With transition-state theory on rev-vdW-DF2//r2SCAN+rVV10, we obtain for the reaction O-AlMe(OiPr)* + H2 → O-AlH(OiPr)* + CH4 (co-reactant's ligand exchange; following O-H* + AlMe2(OiPr) → O-AlMe(OiPr)* + CH4; the grafted Al is bonded to one O and one OH of the surface) on hydroxylated α-cristobalite SiO2(101) (single silanols, 4.9 OH/nm²) (1.63 nm² cell) (remark: r2SCAN+rVV10 missed its lab check on barriers) a log10(r/s⁻¹) per free site from the gas at 1 Torr and 100 °C of -22.5, a log10(r/s⁻¹) per free site from the gas at 1 Torr and 200 °C of -17.1, a log10(r/s⁻¹) per free site from the gas at 1 Torr and 300 °C of -13.5 and a log10(r/s⁻¹) per free site from the gas at 1 Torr and 400 °C of -11.0.